Computed values

## clean Ge(100)-p(2×2) surface with asymmetric dimers, surface Ge atom (bonded to 3 Ge, and to N of the adsorbate; 0.6 Å below the adsorbate-free surface's top heavy atom) beside the adsorbed product of the step Hf(NMe2)3* → Hf(NMe2)2* + NMe2* (earlier: Hf(NMe2)4 dissociates at its bond to NMe2), coverage 0.78 per nm²
PBEsol ΔSCF on r²SCAN+rVV10 geometries results
remark: its lab check passed, but had no case like this; a 3p hole stands in for the 3d one; the product may have lower forms
EB(Ge 3d5/2) (adsorbate-free surface E_vac = 0, calibrated to one experimental line): 34.27 eV
binding energy offset of the germanium 3d5/2 photoemission peak from the substrate's own peak: 0.45 eV

## wurtzite BeO (P6_3mc), diffusion of interstitial Ni, path: the lowest for long-range travel within one plane, charge 0
HSE06 results
remark: a rival form or path lies close; not checked against measurements
migration volume (positive if pressure raises the barrier): 0.1 Å³
∂Em/∂ε_biax in the (001) plane, tensile strain positive: -22 meV/%
(∂Em/∂ε)_min over orientations, uniaxial stress along [100], tension positive: -63 meV/%
(∂Em/∂ε)_max over orientations, uniaxial stress along [100], tension positive: 83 meV/%

## 4H-SiC, nearest-neighbor As_Si–Ti_Si pair, 4H polytype, charge 0, spin 1/2, on the hexagonal site of Si and the quasi-cubic site of Si, about Cs symmetry, nucleus: C with 3 Si at 1.89 to 1.91 Å and 1 As at 1.94 Å, 4.96 Å from the atom with the most spin
r²SCAN on HSE06 geometries results
Voronoi spin population of the atom: 0.024 electrons

## single Ag adatom on Cu(100) with both in-plane lattice constants reduced by 3%
PBEsol results
remark: not checked against measurements
lowest hopping diffusion barrier: 0.396 eV

## bare W(110), ordered monolayer of the thiol C18H38S (R-SH → RS* + ½ H2, R = octadecyl), 4.72 molecules per nm², 1 per cell
BEEF-vdW on rev-vdW-DF2 geometries results
remark: this kind of calculation missed its lab check; such changes were mostly too negative
work function difference (coated minus uncoated): -2.05 eV

## alpha-quartz SiO2 (P3_221), nearest-neighbor C_Si–K_i pair, charge 0, spin 1/2, about C1 symmetry, nucleus: Si with 4 O at 1.60 to 1.62 Å, 2.86 Å from the atom with the most spin
r²SCAN on HSE06 geometries results
Voronoi spin population of the atom: 0.017 electrons

## transition state of the gas-phase abstraction Cu(Me-amd) + Cl → Cu(CH3NC(CH3)NCH2) + HCl, doublet path; Me-amd: N,N'-dimethylacetamidinate
ωB97X-D3(BJ) results
breaking C–H bond length: 2.39 Å
breaking-bond C-H MBO: 0.09
distance between the Cl and H atoms of the bond being made: 1.32 Å
Cl–H Mayer bond order (forming bond): 0.84

## hydroxylated m-HfO2(-111) surface (OH coverage: 2.3 nm⁻² terminal, 2.3 nm⁻² bridging), band of the Hf-Cl stretch of Cl bonded to Hf (mixed with the skeletal bend at Hf bonded to two Cl and three O; 2 modes per cell) at the reacting site before the step (O)2HfCl2* + H2O → (O)2HfCl(OH)* + HCl (earlier: HfCl4 binds at O-H and loses Cl as HCl, then the grafted group loses Cl as HCl to another O-H), 1.3 nm² cell
rev-vdW-DF2 results
remark: such values missed their lab check in r2SCAN+rVV10; less sure, as it couples to atoms that were held
intensity-weighted average harmonic wavenumber: 373 cm-1